Simulation summary

formula, system, functional, remark, result
amorphous SiO2 surface bearing 4.1 OH groups per nm², "reaction C3H9OSi* + H* → C3H10OSi at a full inhibitor layer of hexamethyldisilazane (bound by SiMe3(NHSiMe3) + H* → SiC3H9* + SiC3H11N; 2.8 per nm²), 1.45 nm² cell", transition-state theory on ωB97M-V//r2SCAN+rVV10, r2SCAN+rVV10 missed its lab check on layers' densities and losses; one patch of a glass that a learned potential made; the slab has a lower form; with estimated vibrations, Arrhenius activation energy for product desorption into the gas phase at 250 °C 0.61 eV; log10 k_des (k_des in s⁻¹) for the gaseous product at 250 °C 11.5
amorphous InGaZnO4 (cooled at 270 K/ps), "O atom (neighbours Zn at 1.84 Å (which has 3 O), In at 2.09 Å (6 O), In at 2.11 Å (6 O); 3.0 Å from the defect) at an O vacancy (charge 0; the missing O was bonded to 1 In, 1 Ga and 2 Zn; nearest metals Ga at 1.7 Å, In at 1.8 Å, Zn at 2.5 Å, Zn at 2.6 Å and Ga at 3.4 Å)", r2SCAN with a full core hole, such values missed their lab check; a learned potential made the glass, "O K-edge XANES onset shift (same atom, with defect minus without) -0.11 eV; O K-edge absorption centroid shift relative to the same atom without the defect -0.10 eV"
"Hf(OiPr)4 adsorbed on Ru(0001), with a full layer of H in fcc hollows", "coverage 0.63 per nm², intact", r2SCAN+rVV10, -, deformation energy of the substrate 0.02 eV; energy cost of distorting the adsorbate from its free geometry to its adsorbed geometry 0.08 eV; ΔE_int of the deformed adsorbate and slab -1.35 eV; non-local van der Waals contribution to the adsorption energy -1.05 eV
bare copper(111), "tetrakis(dimethylamido)hafnium adsorbed on a full inhibitor layer of ethanethiol (bound by EtSH → C2H5S* + ½ H2; 6.1 per nm²), less one molecule per cell,, 1.48 nm² cell", optB88-vdW//r2SCAN+rVV10, not checked against measurements, non-dissociative adsorption energy (negative if bound) -0.96 eV
W(110) with 0.9 O per nm² on its terrace, "etch step *WO2 + *O → WO3(g) (the W is an adatom, and takes O from the terrace), 1.13 nm² cell", r2SCAN+rVV10, not checked against measurements; a higher saddle may lie on the way, "activation energy 1.16 eV; reverse barrier from the adsorbed products 0.26 eV; highest overall barrier between any state and a later state, with the desorption step counted 7.45 eV"
I-atom loss on electron ionization of gaseous RuI(CO) (products: Ru(CO)⁺ + I + 2 e⁻), -, CCSD(T)//ωB97X-D3(BJ), not checked against measurements; a ground state's spin is unsure, reaction threshold energy from thermochemistry at 0 K 10.04 eV
single gas-phase pair of neutral Ni and Au atoms, lowest electronic state found, scalar-relativistic r2SCAN, -, gap from the lowest to the next electron configuration found with the atoms 0.35 Å apart 0.16 eV; gap from the lowest to the next electron configuration found with the atoms 0.4 Å apart 0.08 eV; gap from the lowest to the next electron configuration found with the atoms 0.45 Å apart 0.75 eV; gap from the lowest to the next electron configuration found with the atoms 1.1 Å apart 0.89 eV; gap from the lowest to the next electron configuration found with the atoms 1.2 Å apart 0.92 eV; gap from the lowest to the next electron configuration found with the atoms 1.3 Å apart 0.48 eV
selenium ad-atom on a free-standing single sheet of hexagonal BN, -, dielectric-dependent range-separated hybrid r2SCAN, -, lowest-energy charge state for a mid-gap Fermi level 0.00 e; most positive stable charge state 1 e; lower limit of the stable charge-state range -1 e